We ran r²SCAN on LaAg7Zn5 (Imm2) and found that its bulk modulus is 93 GPa.

We ran r2SCAN+rVV10 on β-HgS (F-43m) and found that its energy of formation is -0.2 eV per atom. Experimentally, HgS (F-43m) has a formation enthalpy of -54.01 kJ/mol (black, 298 K).

We ran r2SCAN+rVV10 on the (101) surface of Rb2ZnO2 (Ibam) and found that its surface energy is 0.6 J/m².

When Ag2MgGeO4 (I-4) is calculated with r²SCAN, the net moment is 0.0 μB per atom.